r2SCAN on HSE06 geometries gives B on the N site next to B on the N site in h-BN (at the measured lattice, charge -1, spin 1/2, about Cs symmetry, nucleus: B with 4 B at 1.56 to 1.82 Å, part of the defect and with the most spin, mean of 2 alike) a quadrupole coupling eQVzz/h of ¹¹B of -2.69 MHz and a net spin on the atom (in its Voronoi cell) of 0.194 electrons.